- IrRu in Pmmn: DFT-PBEsol (remark: doubtful) average electron speed at the Fermi level 5.951 10⁵ m/s